DFT results

Compound  Symmetry  Case  Method  Result
Zn3Al2Se6  R3  -  r2SCAN+D4  computed widest DOS gap near the Fermi level EF 2.373 eV; computed energy of the lowest unoccupied state relative to the highest occupied state 2.373 eV
Pt₂CuAl  P4/mmm, tetragonal  Sc incorporated on the Pt sublattice, 1/16 substitution  SevenNet-0 (machine-learned potential)  substitution energy E_sub -0.22 eV
Ta₂PdS₆  C2/m, monoclinic  vanadium incorporated on the Ta sublattice, with 16.7% vanadium  optB88-vdW  near-Fermi-level density of states (DOS, window half-width ≈ 0.4 eV) 0.172 states/eV per atom
Ti₃Ni₄  R3̄, rhombohedral  La incorporated on the Ti sublattice, 1/12 substitution  hybrid DFT (HSE06)  near-Fermi-level density of states (DOS, window half-width ≈ 0.4 eV) 0.481 states/eV per atom
NiCuC₄N₄  -  neutral antisite C on the N sublattice in a sheet, 20-atom supercell  MS-B86bl  computed widest DOS gap near the Fermi level EF 0.867 eV; computed energy of the lowest unoccupied state relative to the highest occupied state 0.339 eV
Zr₄VCN₄  I4mm, tetragonal  -  r2SCAN+rVV10  near-Fermi-level density of states (DOS, window half-width ≈ 0.2 eV) 0.411 states/eV per atom; electron spin polarization in an energy window around EF 42.84 %; largest atomic spin magnetic moment 1.827 Bohr magnetons
ordered In₀.₅Ga₀.₅P₀.₇₅As₀.₂₅  Amm2, orthorhombic  neutral vacancy on the Ga sublattice (next to 4 P), 32-atom host supercell, chemical potentials taken from the elemental phases  DFT (r2SCAN)  formation energy E_f 4.66 eV
Ta₂Co₆B  Fm3̄m, cubic  -  MACE-MPA-0 (machine-learned potential)  lowest zone-center optical phonon frequency (negative if imaginary) 80.62 cm-1